Calculations on the (11-20) surface plane of Bi2Ni2TiMg (space group R3m) (8.6 Å thin film) with PBEsol yield a mean distance to the nearest neighbour of 2.505 Å, a distance between the film's outermost nuclei of 7.058 Å and a shortest distance between two atoms of 2.312 Å. With r²SCAN+D3(BJ), we obtain for alpha-MgCl2 a mean electron effective mass of 0.38 m_e. With r2SCAN, we obtain for a substitutional As impurity at the Te site (site 1 of 2) in Mg3STe2 (space group P3m1) (1 out of 8) (remark: doubtful: the moment doesn't fit the electron count, so bands are partly filled on this k-mesh) a calculated widest gap near the Fermi level of 1.876 eV and a calculated gap between filled and empty levels of 0.000 eV. With PBEsol, we obtain for the (11-20) surface plane of CSi7 (space group P3m1) (3.6 Å thin film) an ionization energy of 5.18 eV. With PET-OMat-S (machine-learned potential), we obtain for SiC3 (space group Cc) a formation energy of 0.64 eV/atom. With PBEsol, we obtain for Cd6SeS5 (space group P31m) a density of 5.009 g/cm³, a mean distance to the nearest neighbour of 2.530 Å, a lattice constant a of 7.193 Å, a lattice constant c of 6.761 Å, a mean distance from Se to its 4 nearest neighbours of 2.625 Å and a mean distance from S to its 4 nearest neighbours of 2.525 Å. Calculations on a substitutional N impurity at the O site (4-fold site) in ordered In0.5Al1.5O3 (space group R3) (8.33% N-doped) with PBE yield a lattice constant a of 5.023 Å, a lattice constant c of 13.52 Å, a mean distance from the doped site to its 4 nearest neighbours of 2.035 Å and a change in volume per atom of 1.232 %. Calculations on ZnHgCd3Se5 (space group Cm) with PET-OMat-S (machine-learned potential) yield a formation energy of -0.54 eV/atom. With r2SCAN, we obtain for a neutral Zn vacancy in ZnSnN2 (space group R3m) (28-atom cell, from the pure elements) a formation energy of 4.62 eV. With PBEsol, we obtain for the (110) surface plane of B2 GaCo (space group Pm-3m) (12.2 Å thin film) (remark: doubtful: it includes the strain energy of another functional's geometry) a surface energy of 1.76 J/m2. With r2SCAN, we obtain for a neutral Pd-on-Cu antisite in B2 CuPd (calculated in a cell of 32 atoms) (remark: doubtful) a density of states within about 0.4 eV of the Fermi level of 0.634 states/eV per atom. With r²SCAN+D3(BJ), we obtain for In4Se3S (space group C2/m) a hole mass (harmonic mean over directions) of 0.264 m_e.